DFT results

Compound & Case & Theory & Remark & Bond distance of the new Ru-O bond in the final state [angstrom] \\
\hline
SiOCH model surface of methylated a-SiO$_2$ (2.8 Si-CH$_3$/nm², 1.4 OH/nm²) & reaction Ru(dmbd)(CO)3 → Ru(dmbd)(CO)2* + CO (Ru(dmbd)(CO)3 = tricarbonyl(2,3-dimethylbutadiene)ruthenium), 1.45 nm² cell & r2SCAN+rVV10 & one patch of a glass that a learned potential made; the slab may have a lower form & 2.35 \\